Computed values

| compound | symmetry | theory | theoretical smallest direct gap [eV] |
|---|---|---|---|
| Cs₂HfMgBr₆ | P-3m1 | RPBE | 0.512 |
| ordered Hg₀.₅Zn₀.₅S₀.₅Se₀.₅ | P3m1 | HSE06 | 0.829 |